coincidence interface of NiAl(110) with Ru(0001), coincidence lattice with 8:15 surface cells, θ = 30°, ε(Ru) = -0.2%, -2.2% | r2SCAN (remark: not checked against measurements; an idealized interface) | work of cleaving inside the NiAl, leaving its interfacial layer attached: 3.58 J/m²
coincidence interface of NiAl(110) with Ta-terminated WC-type TaN(0001), commensurate 13:20 interface supercell, rotated 16.1°, TaN strained 1.5%/-0.6% | PBEsol (remark: not checked against measurements; an idealized interface) | work of cleaving inside the NiAl, leaving its interfacial layer attached: 3.20 J/m²
coincidence interface of NiAl(110) with O-terminated α-quartz SiO2(0001), commensurate 15:8 interface supercell, rotated 30°, SiO2 strained 2.9%/0.8% | RPBE (remark: not checked against measurements; an idealized interface; a lower structure may exist; the partner has distorted; the bare oxygen-rich face may have a lower form) | work of cleaving inside the NiAl, leaving its interfacial layer attached: 2.67 J/m²
coincidence interface of NiAl(110) with Al-terminated α-Al2O3(0001), commensurate 8:5 interface supercell, rotated 0°, Al2O3 strained -1.8%/-3.7% | PBEsol (remark: not checked against measurements; an idealized interface; the partner is strained, as a thick film wouldn't be; a lower structure may exist; the conductor's atoms have changed the termination) | work of cleaving inside the NiAl, leaving its interfacial layer attached: 3.56 J/m²